Calculations on Mo3WPt4 [Fmm2] with WC yield an electronic DOS in a window of about ±0.4 eV centered on the Fermi energy of 0.676 states/eV per atom. Calculations on an aluminum dopant on an indium site (Al_In) in C2InSnTi4 [P-6m2, No. 187] (1-in-4 replacement) with HSE06 yield an electronic DOS in a window of about ±0.4 eV centered on the Fermi energy of 0.314 states/eV per atom. With HSE12s, we obtain for delta′-NNb an electronic DOS in a window of about ±0.4 eV centered on the Fermi energy of 0.151 states/eV per atom. Calculations on Si8Ti7V [Pmmm, No. 47] with optB86b-vdW yield an electronic DOS in a window of about ±0.4 eV centered on the Fermi energy of 0.658 states/eV per atom.